Computed values

Compound, Space group, Case, Theory, Remark, Result
GdInN₂(112̄0) surface, #166, 3.5 Å thick film, HSE06+D3(BJ), -, calculated band gap 1.0 eV
Ti2NbVSi8, C222, -, PW91, -, density of states within about 0.4 eV of the Fermi level 0.317 states/eV per atom
MoTe₄W, #187, "Te-site Se (next to 3 W), 1 in every 16 substituted", PBE, -, calculated widest gap near the Fermi level 0.854 eV; calculated gap between filled and empty levels 0.854 eV
AlIn2Ga3N6, Cm, -, LDA, doubtful: it includes the strain energy of another functional's geometry, energy of mixing from AlIn5N6 and AlGa5N6 in the P31m structure 39.12 meV/atom